Computed values

LAK on r2SCAN geometries run on amorphous InGaZnO4 quenched at 3 K/ps, In atom (bonded to 6 O; 3.33 Å from the defect) at an O vacancy holding one H (charge +1; as H on metal; the missing O was bonded to 3 Ga; nearest metals Ga at 1.6 Å, Ga at 2.1 Å, Ga at 2.7 Å, Ga at 2.8 Å and In at 3.3 Å) (remark: such values missed their lab check, which had only other elements; a learned potential made the glass; includes a lasting rearrangement of the glass) finished: quadrupole coupling C_Q of ¹¹⁵In = 154 MHz